RPBE//r2SCAN+rVV10 gives the reaction Br(g) → Br(surface) on initially bare W(110), after adsorbing 3.5 Br per nm² (0.85 nm² cell) (remark: r2SCAN+rVV10 missed its lab check) a mean energy change of the reaction on going from zero to this coverage of -3.25 eV.